With RPBE ΔSCF on r2SCAN+rVV10 geometries, we obtain for a surface W atom (bonded to 10 W, and to C of the adsorbate; 0.1 Å above the adsorbate-free surface's top heavy atom; one of 3 alike) beside the adsorbed product of the step Co(C5H5)(CO)* → Co(C5H5)* + CO* (earlier: CoCp(CO)2 dissociates at its bond to CO) on clean W(110) surface (adsorption density 0.88 nm⁻²) (remark: its lab check passed, but had no case like this; the product may have lower forms) a core-level W 4f7/2 binding energy (from the Fermi level, calibrated to one measured line) of 31.20 eV and a core-level W 4f7/2 binding-energy shift (relative to the substrate's own line) of -0.19 eV.